First-principles data

DFT-HSE06 predicts that a (001)-oriented slab of MgScNi (≈8-Å-thick layer with the outermost Mg substituted by Cd, indices in the ordered crystal's lattice basis) has a work function of 3.65 eV. r2SCAN+rVV10 gives a (001)-oriented MnCoPt2Ni2 surface (P2/m) (12.7 Å thick film) a work function of 4.93 eV. DFT-r2SCAN gives a (11-20)-oriented Ta4SnC2P surface (P-6m2) (8.1 Å thick film) a work function of 4.21 eV. optB86b-vdW gives the (100) surface of Au3Ag4 (C2/m) (12.3 Å film) a work function of 5.03 eV. DFT-HSE06 gives a (100) film of V3Rh7 (about 13 Å thick ({110} on the underlying cubic axes)) a work function of 4.22 eV. DFT-HSE06 gives a (001)-oriented MnGa12 surface (Im-3) (3.7 Å thick film) (remark: doubtful) a work function of 4.09 eV. r2SCAN+rVV10 predicts that a (110)-oriented Ti2CrZn surface (P4/mmm) (8.7 Å thick film) has a work function of 4.59 eV. DFT-PBEsol predicts that a (001)-oriented Ti2VO6 surface (Pnnm) (12.4 Å thick film) has a work function of 3.86 eV. r2SCAN+SOC predicts that a (11-20)-oriented AuCuSn2 surface (R-3) (3.7 Å thick film) has a work function of 4.50 eV. DFT-HSE06 gives the (10-10) surface of MgHf2Pt4Zn (R-3m) (6.5 Å film) a work function of 3.88 eV. DFT-HSE06 predicts that a (001)-oriented slab of Hf2CoNi6 (≈12-Å-thick layer with the outermost Ni substituted by Pt, indices in the ordered crystal's lattice basis) (remark: doubtful) has a work function of 5.19 eV. BEEF-vdW predicts that a (001)-oriented Fe4Co surface (Fmmm) (9.9 Å thick film) has a work function of 4.91 eV. DFT-PBEsol gives the (11-20) surface of RhCo5Ni (R3m) (5.0 Å film) a work function of 4.52 eV. DFT-r2SCAN gives a (001) film of Sc6Ag5Sn (about 7 Å thick ({110} on the underlying cubic axes)) a work function of 3.71 eV. DFT-HSE06 gives the (11-20) surface of Fe5Ge (P-3m1) (6.0 Å film) a work function of 4.61 eV. DFT-PBEsol gives the (10-10) surface of NiCuSn2 (P-3m1) (13.9 Å film) a work function of 4.37 eV. DFT (LDA) gives a two-dimensional (2D) nanosheet of vanadium diselenide a work function of 5.60 eV. r2SCAN+D3(BJ)-ATM predicts that a (110)-oriented Hf4PdCu surface (P4/mmm) (6.7 Å thick film) has a work function of 3.90 eV. EV93 predicts that a (110)-oriented CrIr5 surface (P4/mmm) (5.7 Å thick film) has a work function of 4.55 eV. DFT-PBEsol predicts that a (001)-oriented neptunium dodecaboride surface (Fm-3m) (11.1 Å thick film) has a work function of 5.11 eV. DFT-PBEsol predicts that a (001)-oriented TiMnSb surface (P4/nmm) (6.0 Å thick film) has a work function of 3.68 eV. DFT-HSE06 gives the (010) surface of Ti4TaRu (C2/m) (11.1 Å film) a work function of 4.53 eV. DFT-PBEsol gives the (11-20) surface of HgBiAs (R3m) (4.0 Å film) a work function of 4.43 eV. DFT-r2SCAN predicts that a (11-20)-oriented slab of CoPt2Ni2Si4 (about 8 Å thick, with ruthenium in place of the outermost cobalt) has a work function of 4.92 eV.